r²SCAN + transition-state theory predicts that interstitial H in amorphous In-Ga oxide (In:Ga = 1:5) (180-atom sample no. 4) (remark: a learned potential made the glass; the activation energy is too high, to judge by measurements) has an activation energy of the defect's diffusivity (charge +1, 100 to 400 °C) of 1.28 eV and a log10 of the diffusivity's Arrhenius prefactor in cm²/s (charge +1, 100 to 400 °C) of -1.5.
HISS + transition-state theory with r²SCAN prefactors predicts that V_O defect in amorphous In-Ga-Zn oxide, In/Ga/Zn = 1/1/2 (162-atom cell, configuration 3) (remark: a learned potential made the glass; not checked against measurements) has an activation energy of the defect's diffusivity (charge +2, 100 to 400 °C) of 1.88 eV and a log10 of the diffusivity's Arrhenius prefactor in cm²/s (charge +2, 100 to 400 °C) of 0.8.
HSE06 + transition-state theory with r²SCAN prefactors gives interstitial H in amorphous In-Ga-Zn-O with an In:Ga:Zn atomic ratio of 1:4:1 (174-atom cell, configuration 5) (remark: a learned potential made the glass; the activation energy is too high, to judge by measurements) an activation energy of the defect's diffusivity (charge +1, 100 to 400 °C) of 1.56 eV and a log10 of the diffusivity's Arrhenius prefactor in cm²/s (charge +1, 100 to 400 °C) of -0.6.
r²SCAN + transition-state theory predicts that interstitial H in amorphous In-Ga-Zn oxide (In:Ga:Zn = 1:1:4) (156-atom sample no. 2) (remark: a learned potential made the glass; the activation energy is too high, to judge by measurements) has an activation energy of the defect's diffusivity (charge +1, 100 to 400 °C) of 1.18 eV and a log10 of the diffusivity's Arrhenius prefactor in cm²/s (charge +1, 100 to 400 °C) of -1.4.
DD-PBE0 + transition-state theory with r²SCAN prefactors predicts that interstitial H in amorphous In-Zn oxide (In:Zn = 1:1) (162-atom sample no. 1) (remark: a learned potential made the glass; the activation energy is too high, to judge by measurements) has an activation energy of the defect's diffusivity (charge +1, 100 to 400 °C) of 1.07 eV and a log10 of the diffusivity's Arrhenius prefactor in cm²/s (charge +1, 100 to 400 °C) of -1.8.
r²SCAN + transition-state theory predicts that interstitial hydrogen in amorphous indium zinc oxide (In:Zn = 2:1) (168-atom cell, configuration 7) (remark: a learned potential made the glass; the activation energy is too high, to judge by measurements) has an activation energy of the defect's diffusivity (charge +1, 100 to 400 °C) of 1.24 eV and a log10 of the diffusivity's Arrhenius prefactor in cm²/s (charge +1, 100 to 400 °C) of -2.0.
HSE06 (relaxed in HSE06) + transition-state theory with r²SCAN prefactors gives interstitial H in amorphous In-Ga-Zn oxide (In:Ga:Zn = 5:1:6) (162-atom sample no. 3) (remark: a learned potential made the glass; the activation energy is too high, to judge by measurements) an activation energy of the defect's diffusivity (charge +1, 100 to 400 °C) of 1.27 eV and a log10 of the diffusivity's Arrhenius prefactor in cm²/s (charge +1, 100 to 400 °C) of -1.1.
DD-PBE0 + transition-state theory with r²SCAN prefactors predicts that V_O defect in amorphous In-Ga-Zn oxide, In/Ga/Zn = 4/2/3 (168-atom cell, configuration 3) (remark: a learned potential made the glass; not checked against measurements; corrected for the glass's own relaxation) has an activation energy of the defect's diffusivity (charge +2, 100 to 400 °C) of 1.65 eV and a log10 of the diffusivity's Arrhenius prefactor in cm²/s (charge +2, 100 to 400 °C) of -0.9.
HSE06 (relaxed in HSE06) + transition-state theory with r²SCAN prefactors predicts that an O vacancy in amorphous In-Ga-Zn oxide (In:Ga:Zn = 2:1:2) (161-atom sample no. 7) (remark: a learned potential made the glass; not checked against measurements; the highest saddle's energy is only estimated) has an activation energy of the defect's diffusivity (charge +2, 100 to 400 °C) of 1.35 eV and a log10 of the diffusivity's Arrhenius prefactor in cm²/s (charge +2, 100 to 400 °C) of -0.8.
HSE06 (relaxed in HSE06) + transition-state theory with r²SCAN prefactors predicts that interstitial hydrogen in amorphous gallium zinc oxide (Ga:Zn = 1:2) (156-atom cell, configuration 2) (remark: a learned potential made the glass; the activation energy is too high, to judge by measurements) has an activation energy of the defect's diffusivity (charge +1, 100 to 400 °C) of 1.47 eV and a log10 of the diffusivity's Arrhenius prefactor in cm²/s (charge +1, 100 to 400 °C) of -2.2.
HISS + transition-state theory with r²SCAN prefactors gives V_O defect in amorphous In-Ga-Zn oxide, In/Ga/Zn = 5/1/3 (168-atom cell, configuration 4) (remark: a learned potential made the glass; not checked against measurements; the highest saddle's energy is only estimated; corrected for the glass's own relaxation) an activation energy of the defect's diffusivity (charge +2, 100 to 400 °C) of 1.85 eV and a log10 of the diffusivity's Arrhenius prefactor in cm²/s (charge +2, 100 to 400 °C) of -1.2.
HISS + transition-state theory with r²SCAN prefactors gives low-density amorphous InGaZnO$_4$ (5.24 g/cm³) with an O vacancy (168-atom cell, configuration 4) (remark: a learned potential made the glass; not checked against measurements) an activation energy of the defect's diffusivity (charge +2, 100 to 400 °C) of 1.92 eV and a log10 of the diffusivity's Arrhenius prefactor in cm²/s (charge +2, 100 to 400 °C) of -2.4.